First-principles data

Compound; Space group; Method; Result
YTiWIr2; No. 119; PBEsol; "C33 268.6 GPa; C44 57.66 GPa; intraband plasma frequency ωp (isotropic average) 3.945 eV; basal-plane Drude plasma energy ħω_p 4.249 eV; Drude ħω_p (c-axis component) 3.252 eV; orientation-averaged ρλ product 13.44 10⁻¹⁶ Ω m²"
Mg2Y3Zn; No. 164; PBEsol; "C33 104.0 GPa; C44 21.46 GPa; intraband plasma frequency ωp (isotropic average) 3.011 eV; basal-plane Drude plasma energy ħω_p 3.213 eV; Drude ħω_p (c-axis component) 2.560 eV; orientation-averaged ρλ product 15.08 10⁻¹⁶ Ω m²"
Sn3SSe5; No. 156; rVV10; "C33 32.56 GPa; C44 9.11 GPa; Voigt-Reuss-Hill Poisson ratio ν_VRH 0.288"
BaCo2B2; No. 139; PBEsol; "C33 153.1 GPa; C44 35.43 GPa; intraband plasma frequency ωp (isotropic average) 3.158 eV; basal-plane Drude plasma energy ħω_p 3.362 eV; Drude ħω_p (c-axis component) 2.702 eV; orientation-averaged ρλ product 20.19 10⁻¹⁶ Ω m²"